Computed values

HSE06@PBE predicts that Cd₂SSe (space group Cm, monoclinic) has a calculated band gap of 1.46 eV.
r2SCAN gives Mo₂W₅C₇ (space group Cm, monoclinic) (uniaxial strain ε = +2.4% along [001]) a density of states within about 0.4 eV of the Fermi level of 0.161 states/eV per atom, an energy relative to the unstrained cell of 12.10 meV/atom and a uniaxial stress, positive in tension of 15.21 GPa.
LDA predicts that TaWTe4 (space group P-6m2) has a density of states within about 0.2 eV of the Fermi level of 0.527 states/eV per atom.
MACE-MPA-0 (machine-learned potential) gives HgLu (space group Pm3̄m, cubic) (fixed LuAu cell) a shear modulus (Hill average) of 34.04 GPa, a Young's modulus (Hill average) of 92.11 GPa, an elastic constant C11 of 123.4 GPa, an elastic constant C12 of 94.96 GPa, an elastic constant C44 of 60.28 GPa and a Poisson's ratio (Hill average) of 0.353.
SevenNet-0 (machine-learned potential) gives GeSi2 (space group P-3m1) (-2% biaxial strain in the (0001) plane) a lowest optical phonon at the zone centre (negative if imaginary) of 86.57 cm⁻¹.
PET-OMAD-S (machine-learned potential) gives Ru₂Mg₃ (space group P4₁32, cubic) (-1% isotropic strain within the (001) plane) an energy relative to the unstrained cell of 1.703 meV/atom and a mean in-plane stress, positive in tension of -1.297 GPa.
PBEsol predicts that GeSi7 (space group P-43m) has a lattice constant a of 5.458 Å, a density of 2.750 g/cm³, a mean distance to the nearest neighbour of 2.359 Å, a shortest distance from Ge to its first shell of neighbours of 2.388 Å and a longest distance from Ge to its first shell of neighbours of 2.388 Å.
PET-OMAD-S (machine-learned potential) gives Cu₂Hg (space group P3̄m1, trigonal) a formation energy of 0.21 eV/atom.